Simulation summary

r2SCAN+rVV10 gives the reaction GaMe3 → GaMe2* + Me* (GaMe3 = trimethylgallium) at a full inhibitor layer of butanethiol (bound by BuSH → C4H9S* + ½ H2; 5.6 per nm²) on bare TiN(100) (1.78 nm² cell) (remark: not checked against measurements; from a constrained structure, not a true saddle; its electronic state is in doubt; the inhibitors move aside, over an unknown barrier; the reference layer relaxed to a lower form) a reaction barrier from the adsorbed state of 3.37 eV.

r2SCAN+rVV10 predicts that the reaction C6H15OSi* + H2O → C6H16OSi + OH* at a full inhibitor layer of butyl(dimethylamino)dimethylsilane (bound by SiMe2(nBu)(NMe2) + H* → SiC6H15* + C2H7N; 2.5 per nm²) on a-HfO2 slab with 6.7 surface OH per nm² (1.19 nm² cell) (remark: this method missed its lab check on layers' densities and losses; crowded by its periodic images; one patch of a glass that a learned potential made) has a reaction barrier from the adsorbed state of 0.72 eV and an ETS − E(separated reactants) of -0.37 eV.

optB88-vdW//r2SCAN+rVV10 gives the reaction [C2H4S2]H* + Ru(EtCp)2 → [C2H4S2]Ru(EtCp)* + EtCpH (Ru(EtCp)2 = bis(ethylcyclopentadienyl)ruthenium) at a full inhibitor layer of 1,2-ethanedithiol (bound by ethanedithiol + NH2* → C2H5S2* + NH3; 3.4 per nm²) on amorphous Si3N4 surface with 4.3 NH2 nm⁻² and 4.3 NH nm⁻² (1.16 nm² cell) (remark: not checked against measurements; crowded by its periodic images; its edge-sharing tetrahedra may be unusually reactive; one patch of a glass that a learned potential made; the reference layer relaxed to a lower form; the slab has a lower form) a reaction barrier from the adsorbed state of 1.57 eV.

optB88-vdW//r2SCAN+rVV10 predicts that the reaction Si3H8 → SiH(SiH3)2* + H* (opening one of the surface's Si-Ge bonds) on Si0.5Ge0.5(100)-(2×1), with one H on each dimer atom (1.22 nm² cell) (remark: r2SCAN+rVV10 missed its lab check on barriers; one random arrangement of the alloy) has a reaction barrier from the adsorbed state of 1.88 eV and an ETS − E(separated reactants) of 1.29 eV.

ωB97M-V//r2SCAN+rVV10 gives the reaction O-H* + Ru(tmm)(CO)3 → O-Ru(CO)3(tmm·H)* (Ru(tmm)(CO)3 = tricarbonyl(trimethylenemethane)ruthenium) on dimerized Si(100)-(2×1) slab bearing one OH per dimer along one side of the row and one H per dimer along the other (1.18 nm² cell) (remark: r2SCAN+rVV10 missed its lab check on barriers) a reaction barrier from the adsorbed state of 1.28 eV and an ETS − E(separated reactants) of 0.68 eV.

ωB97M-V//r2SCAN+rVV10 gives the reaction Ru(acac)2(CO)2 → Ru(acac)2(CO)* + CO (Ru(acac)2(CO)2 = bis(acetylacetonato)dicarbonylruthenium) on a-Al2O3 slab with 7.2 surface OH per nm² (2.22 nm² cell) (remark: r2SCAN+rVV10 missed its lab check on barriers; a higher saddle may lie on the way; an unconfirmed saddle; one patch of a glass that a learned potential made; the slab has a lower form) a reaction barrier from the adsorbed state of 1.51 eV and an ETS − E(separated reactants) of -0.05 eV.

r2SCAN+rVV10 predicts that the reaction OH* + PhPO3H2 → C6H6O3P* + H2O (PhPO3H2 = phenylphosphonic acid) on SiOCH, modeled as methylated amorphous SiO2 with 2.8 Si-CH3 and 1.4 OH per nm² (1.45 nm² cell) (remark: this method missed its lab check on barriers; a higher saddle may lie on the way; one patch of a glass that a learned potential made; the slab may have a lower form) has a reaction barrier from the adsorbed state of 0.95 eV and an ETS − E(separated reactants) of -0.48 eV.

r2SCAN+rVV10 predicts that the reaction hexyne → C6H10* (in which the surface's O-H bond parts; hexyne = 3-hexyne) on disordered RuO2 adlayer on Ru(0001) with surface OH coverage of 3.8 per nm² (model of native RuOx on Ru) (1.57 nm² cell) (remark: this method missed its lab check on barriers; one patch of a glass that a learned potential made; the saddle covers only part of the step) has a reaction barrier from the adsorbed state of 1.16 eV and an ETS − E(separated reactants) of -0.24 eV.

optB88-vdW//r2SCAN+rVV10 predicts that the reaction CH3S* + H2 → MeSH + H* at a full inhibitor layer of methanethiol (bound by MeSH → CH3S* + ½ H2; 6.3 per nm²) on bare Ru(0001) (1.57 nm² cell) (remark: r2SCAN+rVV10 missed its lab check on layers' densities and losses) has a reaction barrier from the adsorbed state of 0.87 eV, an ETS − E(separated reactants) of 0.87 eV, a largest Ea from a path minimum of 0.89 eV, a ΔE_rxn (separated reactants → adsorbed products) of 0.65 eV, an E(separated products) − E(separated reactants) of 1.59 eV and a desorption energy of the gaseous by-product of 0.95 eV.